Simulation summary

crystal; space group; method; result
BaCu₂O₂; I4₁/amd, #141; r2SCAN, averaged at 300 K; average hole effective mass 1.63 m₀
NiMnIn₂O₆; P2₁/c, #14; r2SCAN+U, averaged at 300 K; average hole effective mass 1.62 m₀
spinel ZnGa₂O₄; -; a calculation of effective masses (r2SCAN on HSE06's structure, without spin-orbit coupling); "average hole effective mass 2.07 m₀; DOS effective mass of electrons m_de 0.27 m₀; smallest principal value of the conduction-band effective mass tensor 0.27 m₀; electron effective mass in the heaviest direction 0.27 m₀; interband spacing to the next-higher band at the electron band edge 3.62 eV; hole DOS mass 13.14 m₀"
Cd₂BeO₃; Cmc2₁, #36; a calculation of effective masses (r2SCAN on HSE06's structure, without spin-orbit coupling); "average hole effective mass 1.59 m₀; DOS effective mass of electrons m_de 0.26 m₀; smallest principal value of the conduction-band effective mass tensor 0.25 m₀; electron effective mass in the heaviest direction 0.31 m₀; interband spacing to the next-higher band at the electron band edge 4.01 eV; hole DOS mass 3.78 m₀"
Tl2TeO6; P321; r2SCAN+rVV10, averaged at 300 K; average hole effective mass 2.86 m₀
MgSbAsO₆; P312, #149; PBE, averaged at 300 K; average hole effective mass 4.85 m₀
BaPb₂S₃; Cmcm, #63; r2SCAN+rVV10, averaged at 300 K; average hole effective mass 0.31 m₀
Sb₂OSeS; C2/m, #12; r2SCAN+D4, averaged at 300 K; average hole effective mass 1.16 m₀